Calculated properties

| Formula | Space group | Theory | V/N [A^3/atom] |
|---|---|---|---|
| C10H9N | P21/c | r²SCAN+rVV10 | 8.9 |
| La2RuCu3Sn4 | P-4m2 | r²SCAN | 21.7 |
| Pt4Cu3Si | I4/mmm | r²SCAN | 13.4 |
| TiP2H8Br6 | P-3m1 | r²SCAN+rVV10 | 18.3 |